Crystal, Space group, Functional, Result
BiSc3Te2, Immm, r²SCAN, shear modulus μ 35 GPa; elastic modulus 89 GPa
orthorhombic Ga4Sb2O9, "Pbam, no. 55", r²SCAN, formation energy per atom -1.86 eV atom⁻¹